At the PBEsol level, ordered Ta₀.₃₇₅Nb₀.₆₂₅N (space group #156) shows an atomic volume of 10.6 A^3/atom.
According to PET-OMat-S (machine-learned potential), Y2CuO4 (space group I4/mmm) (at 4 GPa) has an atomic volume of 12.2 A^3/atom.
At the PET-MAD-S 1.6 (machine-learned potential) level, TlCuLi₂As₂ (space group #160) (at 10 GPa) shows an atomic volume of 16.6 A^3/atom.
At the MACE-MPA-0 (machine-learned potential) level, VTiO₄ (space group #119) (at 4 GPa) shows an atomic volume of 11.4 A^3/atom.
At the PET-OMat-S+D3(BJ) (machine-learned potential) level, Sn₄GeS₅Se₅ (space group #156) (-1.5% biaxial strain in the (0001) plane) shows an atomic volume of 23.3 A^3/atom.
At the PBEsol level, H₂CdGeO₄ (space group #6) (-1% biaxial strain in the (001) plane) shows an atomic volume of 8.8 A^3/atom.
According to MACE-MPA-0 (machine-learned potential), ordered CdS₀.₅Se₀.₅ (space group #26) has an atomic volume of 28.2 A^3/atom.
According to r2SCAN+SOC, InCu₂Ag (space group #216) (at 6 GPa) has an atomic volume of 14.7 A^3/atom.